First-principles data

the gas-phase dissociative electron attachment e⁻ + Si(GeH3)Cl3 → Si(GeH3)Cl2⁻ + Cl / PBE0-D3(BJ)//ωB97X-D3(BJ) (remark: not checked against measurements) / thermodynamic threshold energy at 0 K: 2.06 eV
germanium in Fd-3m, ordered Si-for-Ge substitution (1 per 8 Ge sites), Ge<sub>7</sub>Si (P-43m), uncharged cell, pure shear stress on (111) along [11-2], other stresses zero / DFT (r2SCAN) / strain along the plane normal under 35% shear: -0.3 %
gaseous Ti(OEt)⁻, triplet, anion of: ethoxotitanium / B2GP-PLYP-D3(BJ)//ωB97X-D3(BJ) (remark: the singlet is spin-contaminated, so the true gap is probably about twice this) / E<sub>el</sub>(S = 0) − E<sub>el</sub>(S = 1): 0.44 eV
otherwise H-passivated 4H-SiC(000-1) surface with bilayer-high steps, reaction PH2* → PH* + H* (decomposition of an adsorbed fragment; the group's H moves to a surface Si atom that is two bonds from its site) at two neighbouring atoms of a step's edge (Si-PH2 and bare Si), cell cross-section 2.62 nm² parallel to the surface / transition-state theory on ωB97M-V//r²SCAN+rVV10 with a CCSD(T) cluster correction (remark: r2SCAN+rVV10 missed its lab check on barriers) / lg(k/s⁻¹) at 1100 °C: 11.1 / lg(k/s⁻¹) at 1350 °C: 11.4 / lg(k/s⁻¹) at 1600 °C: 11.6
underdense amorphous InGaZnO<sub>4</sub> of density 5.53 g/cm³, In atom (bonded to 5 O and 1 H; to 5 O without the defect; 1.92 Å from the defect) at an O vacancy holding one H (charge +1; as H on metal; the missing O was bonded to 2 In and 1 Ga; nearest metals Ga at 2.0 Å, In at 2.1 Å, In at 2.7 Å, Ga at 3.0 Å and Zn at 3.3 Å) / HSE06 on r²SCAN geometries (remark: such values missed their lab check, which had only other elements; a learned potential made the glass) / QCC C_Q for In-115: 204 MHz
gas-phase reaction BCl2(OSiH3) → BCl(OSiH3) + Cl / a collision-limit estimate on CCSD(T)//PBE0-D3(BJ) (remark: not checked against measurements) / upper-limit estimate of log10(k<sub>∞</sub> / s⁻¹) at T = 200 °C: -37.2 / upper-limit estimate of log10(k<sub>∞</sub> / s⁻¹) at T = 300 °C: -27.7 / upper-limit estimate of log10(k<sub>∞</sub> / s⁻¹) at T = 400 °C: -21.1
reaction [As(OH)<sub>3</sub>] + C<sub>2</sub>H<sub>5</sub>NO<sub>2</sub> ⇌ [As(C<sub>2</sub>H<sub>4</sub>NO<sub>2</sub>)(OH)<sub>2</sub>] + H<sub>2</sub>O in aqueous solution, ligand, in any protonation state: glycinate / ωB97M-V/SMD//B3LYP-D4 with 12 explicit outer waters (remark: not checked against measurements, and ωB97M-V/SMD's mean absolute error on binding constants is 1.8 log units; a structure keeps a stray imaginary mode) / decimal logarithm of the equilibrium constant K at 25 °C: -5.5 / Δ<sub>r</sub>G⦵(25 °C): 31.1 kJ/mol
amorphous TiO2, one H2O molecule, at one cell's bottleneck, centred 1.88 Å from the nearest atom of the undisturbed glass, closest contact H to O 1.32 Å / r²SCAN+rVV10 (remark: not checked against measurements; a learned potential made the glass; for the intact gas, which may also react with the glass; the gas reacts beyond the saddle; a lower path may be missing) / permeation energy barrier ΔE<sub>perm</sub> (top of the easiest pathway through the glass, with the free gas as zero): 1.31 eV / bottleneck energy of the easiest diffusion path through the glass, relative to the most stable site: 2.13 eV / ZPE correction to the permeation barrier: 0.08 eV
OH-terminated amorphous HfO<sub>2</sub> (6.7 OH nm⁻²), reaction tBuCOOH → O2CtBu* + H* (by O-H scission; tBuCOOH = pivalic acid), cell footprint 1.19 nm² / rev-vdW-DF2//r²SCAN+rVV10 (remark: r2SCAN+rVV10 missed its lab check on barriers; a lower path may exist; an unconfirmed saddle; one patch of a glass that a learned potential made; other bonds change too) / activation barrier from the adsorbed state: 0.15 eV / saddle-point energy relative to the isolated reactants: -1.20 eV
reaction Ru(cyclo[C(CHCH3)CHCHCHCH])(dmpd)* → Ru(dmpd)* + cyclo[C(CHCH3)CHCHCHCH]* on Ru(0001), dmpd: 2,4-dimethylpentadienyl / rev-vdW-DF2 (remark: the barrier may be far too high, as the path may not begin at the reactant's lowest pose) / ruthenium-carbon distance in the activated complex (bond being broken): 2.64 Å / imaginary frequency of the transition state (magnitude, rigid slab): 22 cm⁻¹ / Q<sub>ads</sub>^TS (Bader, net): -0.46 e / ZPE correction to E<sub>a</sub>,fwd: 0.08 eV
zinc-blende AlP in F-43m, Zn on Al's site, charge -1, no free-carrier scattering, 1e20 defects/cm³ / r²SCAN + T-matrix and Boltzmann transport (remark: this method missed its lab check on dopants that give free carriers; the defect's scattering is probably a little low) / mean defect scattering rate of 1 THz phonons: 0.093 ns⁻¹ / mean defect scattering rate of 1.5 THz phonons: 0.70 ns⁻¹ / mean defect scattering rate of 2 THz phonons: 4.3 ns⁻¹ / mean defect scattering rate of 3 THz phonons: 170 ns⁻¹ / mean defect scattering rate of 4 THz phonons: 77 ns⁻¹ / mean defect scattering rate of 6 THz phonons: 67 ns⁻¹
dried a-SiO<sub>2</sub> slab with a free OH coverage of 1.4 nm⁻² and strained Si exposed at the surface, C atom (bonded to 3 H and C) of intact adsorbed HexSH, areal coverage of 0.69 per square nanometer / HSE06 ΔSCF on r²SCAN+rVV10 geometries (remark: its lab check passed, but had no case like this; one small patch, and a learned potential made the glass; the surface is metastable, as it has a lower form) / C 1s XPS binding energy referred to the vacuum level of the surface before adsorption and calibrated to a single measured peak: 289.90 eV
atomic Si adsorbed on Cu(111) / rev-vdW-DF2 (remark: this method missed its lab check) / formation energy referenced to gas-phase SiH<sub>4</sub> and H<sub>2</sub>: 0.33 eV
the gas-phase reaction PMe2(NHMe) → PMe2 + NHMe / r²SCAN-D4//PBE0-D3(BJ) (remark: not checked against measurements) / bond dissociation enthalpy (BDE) at 298 K: 285.1 kJ/mol
SiH(CH<sub>3</sub>)<sub>3</sub> on CH<sub>3</sub>/Ir(111) at a precoverage of 7.8 CH<sub>3</sub>/nm², 1.03 nm² of surface per periodic cell / r²SCAN+rVV10//rev-vdW-DF2 (remark: the same calculation in rev-vdW-DF2 missed its lab check on clean surfaces; it may split as it lands) / E<sub>ads</sub> − E<sub>ads</sub>(clean surface), positive if weaker: 0.22 eV
the reaction CH2CH* → C2H2* + H* on Sc/Si-terminated ScSi(010) (axes c < a < b) / harmonic transition-state theory on RPBE//rev-vdW-DF2 (remark: the program warned about an electronic state) / base-10 logarithm of the per-site reverse rate constant in s⁻¹ at 300 °C and unit coverages: 3.9